Calculated properties

PBEsol predicts that La$_{2}$Sr (space group P$\bar{3}$m1, No. 164) has a cell volume per atom of 39.2 Å³/atom.
PBEsol predicts that HgSnCs$_{2}$Br$_{6}$ (space group R$\bar{3}$, No. 148) has a cell parameter a of 7.999 Å and a c-axis lattice parameter of 19.34 Å.
PET-MAD-S 1.6 (machine-learned potential) predicts that Zr2ZnIn (space group P4/mmm) has a c$_{44}$ of 61.15 GPa, an isotropic Poisson ratio (VRH) of 0.354, a polycrystalline longitudinal elastic wave velocity v$_{l}$ of 4.174 km/s, a speed of sound (shear waves, polycrystal) of 1.985 km/s and a θ$_{D}$ from elastic constants of 244.5 K.
PBEsol gives the (110) surface of V3Fe2 (space group P4/mmm) (8.1 Å film) an electronic DOS in a window of about ±0.2 eV centered on the Fermi energy of 1.061 states/eV per atom and a spin polarisation of the electronic states near the Fermi level of 0.18 %.